Simulation summary

FeB-type YPt, (001)-oriented surface, 11.0-Å-thick slab by r2SCAN (remark: doubtful: the k-mesh, or the interpolation on it, may be too coarse) -> density of states N(E) averaged over approximately EF ± 0.2 eV 0.480 states/eV per atom
cubic ordered Al0.25In0.75P (space group P-43m) by CHGNet 0.3.0 (machine-learned potential) -> average volume per atom 24.5 Å³ per atom